## SrMg2Ge2 [#139]
r²SCAN results
interband ε_2 at 0.5 eV: 12
interband ε_2 at 0.75 eV: 7.3
interband ε_2 at 1 eV: 7.6
interband ε_2 at 1.25 eV: 8.5
interband ε_2 at 1.5 eV: 16
interband ε_2 at 2 eV: 17

## Ta4W5Mo4 [C2/m]
r²SCAN results
interband ε_2 at 3 eV: 20
interband ε_2 at 5 eV: 20

## LaRhTe [P63/mmc]
r²SCAN results
interband ε_2 at 3 eV: 12
interband ε_2 at 5 eV: 8.5

## CoNi2Rh [#119]
r²SCAN results
interband ε_2 at 0.5 eV: 58
interband ε_2 at 0.75 eV: 38
interband ε_2 at 1 eV: 45
interband ε_2 at 1.25 eV: 44
interband ε_2 at 1.5 eV: 41
interband ε_2 at 2 eV: 30

## BaMgAu4In2 [#166]
r²SCAN results
interband ε_2 at 0.5 eV: 53
interband ε_2 at 0.75 eV: 33
interband ε_2 at 1 eV: 32
interband ε_2 at 1.25 eV: 28
interband ε_2 at 1.5 eV: 22
interband ε_2 at 2 eV: 22

## Y3N2S [#164]
r²SCAN results
interband ε_2 at 0.5 eV: 0.01
interband ε_2 at 0.75 eV: 5.8
interband ε_2 at 1 eV: 24
interband ε_2 at 1.25 eV: 9.2
interband ε_2 at 1.5 eV: 3.9
interband ε_2 at 2 eV: 1.8

## LaMg2Zn2Ga2 [R-3m]
r²SCAN results
interband ε_2 at 0.5 eV: 20
interband ε_2 at 0.75 eV: 22
interband ε_2 at 1 eV: 22
interband ε_2 at 1.25 eV: 24
interband ε_2 at 1.5 eV: 28
interband ε_2 at 2 eV: 25

## Y6Ge3AsS2 [C2/m]
r²SCAN results
interband ε_2 at 3 eV: 7.8
interband ε_2 at 5 eV: 7.6

## Ti5Mo4Pd [#123]
r²SCAN results
interband ε_2 at 3 eV: 18
interband ε_2 at 5 eV: 13

## Au7ZnIn2Sb2 [#139]
r²SCAN results
interband ε_2 at 0.5 eV: 98
interband ε_2 at 0.75 eV: 66
interband ε_2 at 1 eV: 57
interband ε_2 at 1.25 eV: 42
interband ε_2 at 1.5 eV: 27
interband ε_2 at 2 eV: 17

## Pd2AgSn [#225]
r²SCAN results
interband ε_2 at 0.5 eV: 25
interband ε_2 at 0.75 eV: 6.6
interband ε_2 at 1 eV: 2.9
interband ε_2 at 1.25 eV: 1.7
interband ε_2 at 1.5 eV: 1.2
interband ε_2 at 2 eV: 4.5

## CaCuSi [#109]
r²SCAN results
interband ε_2 at 0.5 eV: 15
interband ε_2 at 0.75 eV: 9.0
interband ε_2 at 1 eV: 9.4
interband ε_2 at 1.25 eV: 21
interband ε_2 at 1.5 eV: 21
interband ε_2 at 2 eV: 14

## Hf5Zn [#123]
r²SCAN results
interband ε_2 at 3 eV: 13
interband ε_2 at 5 eV: 8.9

## Au2Zn [#63]
r²SCAN results
interband ε_2 at 3 eV: 7.1
interband ε_2 at 5 eV: 4.6

## LaPtGaAl2 [I4mm]
r²SCAN results
interband ε_2 at 3 eV: 12
interband ε_2 at 5 eV: 8.6

## La3Pd8Ag [#160]
r²SCAN results
interband ε_2 at 0.5 eV: 59
interband ε_2 at 0.75 eV: 42
interband ε_2 at 1 eV: 37
interband ε_2 at 1.25 eV: 28
interband ε_2 at 1.5 eV: 29
interband ε_2 at 2 eV: 19